First-principles data

At the r²SCAN+rVV10//rev-vdW-DF2 level, the reaction SiH(CH3)3* → SiH(CH3)2* + CH3* on Mo(110) precovered with 8.0 Cl per nm² (1.12 nm² cell) (remark: the same calculation in rev-vdW-DF2 missed its lab check on clean surfaces' barriers; the barrier may be too high, as the path starts above the reactants' lowest state; the layer rearranges into a higher form than its reference, and a lower one may exist) shows an activation energy (Ea) relative to the adsorbed reactant state of 2.37 eV, a TS energy vs. gas-phase reactant of 1.98 eV and an ETS(covered) − ETS(clean), both relative to the gas phase of 1.91 eV. According to optB88-vdW//rev-vdW-DF2, the formation of CH3CC* and H* from CH3CCH* on the Al/Ni-terminated NiAl(110) slab with Al(CH3) preadsorbed at a surface density of 5.3 nm⁻² (0.94 nm² cell) (remark: the same calculation in rev-vdW-DF2 missed its lab check on clean surfaces' barriers; the layer rearranges into a higher form than its reference, and a lower one may exist) has an activation energy (Ea) relative to the adsorbed reactant state of 1.81 eV, a reverse barrier referenced to the products adsorbed separately of 1.27 eV and an ETS(covered) − ETS(clean), both relative to the gas phase of 0.56 eV. At the RPBE//rev-vdW-DF2 level, the HfSi(210) surface reaction CH3CH2CH2CH2* → CH3CH2CH2CH* + H* (Si-terminated slab, cell edges b < c < a) shows an activation energy (Ea) relative to the adsorbed reactant state of 0.83 eV. At the optB88-vdW//rev-vdW-DF2 level, the AlClI2* → AlClI* + I* step on a η2-CuAl(001) slab with Al/Cu termination, Miller indices referred to axes b < c < a (remark: the same calculation in rev-vdW-DF2 missed its lab check) shows an activation energy (Ea) relative to the adsorbed reactant state of 0.36 eV and a TS energy vs. gas-phase reactant of -2.17 eV.